| Formula | Symmetry | Case | Theory | Remark | Result |
|---|---|---|---|---|---|
| Ta2CrC3 | P-3m1 | v_Cr^0, supercell size: 48 atoms | HSE06 | - | density of states within about 0.4 eV of the Fermi energy 0.181 states/eV per atom; spin polarization near the Fermi level 3.07 %; total magnetization of the cell 16.7 μB; maximum local spin moment 2.540 μB |
| In5Al2PAs6 | Imm2 | Sn substituting for In (site 2 of 5), 1 in 10 | vdW-DF3-opt1 | doubtful: it includes the strain energy of another functional's geometry | substitutional energy 0.95 eV |
| Cs2BaCd2Te4 | C2/m | - | r2SCAN | - | smallest interatomic separation 2.784 angstrom |
| ZnHfN2(11-20) surface | R-3m | 13.2 Å thick | HSE03 | - | EA 2.49 eV |
| TiCoNiZn(100) surface | I-4m2 | 5.8 Å thick | HSE06 | - | theoretical electronic band gap 0.00 eV |
| HfTaV2Ge2 | P4mm | Va_Ta^0, 24-atom cell, μi = μi(pure element) | LDA | doubtful: it includes the strain energy of another functional's geometry | formation energy E_f 2.82 eV |
| LaCuO3 | R-3c | Hf_La, sublattice concentration 1/8 | optPBE-vdW | doubtful: it includes the strain energy of another functional's geometry | substitutional energy -0.19 eV |
| Be3ZnS3Se | R3m | Te substituting for Se, 1 in 4 | HSE06 | - | theoretical largest spacing between adjacent energy levels near the Fermi level 1.857 eV; theoretical E_LUMO − E_HOMO 1.857 eV |
| RhCu6Ag2 | Imm2 | - | r2SCAN+SOC | doubtful: it includes the strain energy of another functional's geometry | RhCu8–RhAg8 mixing energy (I4/mmm endmembers as reference) 75.73 meV atom⁻¹ |
| Zr3PdAu2Zn3 | P-62m | - | MACE-MPA-0 (machine-learned potential) | - | volume 18.1 A^3/atom |
| Pb3Sn2S5 | C2/m | - | TM | doubtful: the k-points may have missed a band edge, or a crossing of bands | theoretical E_LUMO − E_HOMO 0.067 eV |
| ordered Hg0.125Zn0.875S0.875Te0.125 | Pm | v_Zn^0 (site 6 of 7), supercell size: 32 atoms | r2SCAN | - | mean outward NN displacement Δr around the defect -0.098 angstrom; maximum host-atom displacement Δr_max 0.391 angstrom |
| PdPtAg2O4 | P2/m | - | B3LYP | - | theoretical electronic band gap 1.37 eV |
| Ca2Zn7In | P-4m2 | Ni_Zn (site 3 of 5), 14.3% Ni doping | LDA+SOC | - | density of states within about 0.4 eV of the Fermi energy 0.521 states/eV per atom |
| FeIrB | - | thin (100)-oriented layer, film thickness ~8 Å, plane indexed on the ordered lattice, Mn replacing the outermost Fe atoms | PBEsol | - | density of states within about 0.2 eV of the Fermi energy 0.569 states/eV per atom; spin polarization near the Fermi level -36.03 %; maximum local spin moment 3.586 μB |
| CaAuBi | R-3m | neutral Ca-on-Au antisite, 24-atom cell, from the pure elements | PET-OMAD-S (machine-learned potential) | - | formation energy E_f 0.21 eV |